First-principles data

intermetallic Mg7Pb [P-6m2, no. 187] was studied in DFT-r2SCAN, where its mass per unit volume equals 3.400 g/cm^3, its average nearest-neighbour interatomic distance equals 3.137 Å, its cell length a equals 6.324 Å, its lattice parameter c equals 5.321 Å and its mean bond length between the Pb site and its 12 nearest neighbours equals 3.203 Å. Within DFT-r2SCAN, Ca2In3Cu2 [C2/m] (on the lattice of Ca2Mg3Cu2) is found to have a calculated Eg of 0.00 eV. TaPtGe (tantalum platinum germanide) [Pnma, no. 62] was studied in HSE03+SOC, where its calculated Eg equals 0.00 eV. Within DFT-HSE06, Cd5Hg2Se7 [R3m] is found to have a calculated Eg of 0.80 eV. Hf5CrN6 (hafnium chromium nitride) [C2/m, no. 12] was studied in PET-OMat-S (machine-learned potential) (remark: not the ground state), where its formation energy equals -1.56 eV/atom. Within PET-MAD-S 1.6 (machine-learned potential), MgZr2Pt9 [P4/mmm] (-1% biaxial strain in the (110) plane) is found to have a mean atomic volume of 15.8 Å3/atom. Within HISS, intermetallic Sc2CoGa [P4/mmm, no. 123] is found to have a magnetic moment per atom of 0.29 μB/atom. Pr2Fe2O3Se2 [I4/mmm, no. 139] (-1.5% biaxial strain parallel to (001)) was studied in HISS, where its magnetic moment per atom equals 1.33 μB/atom.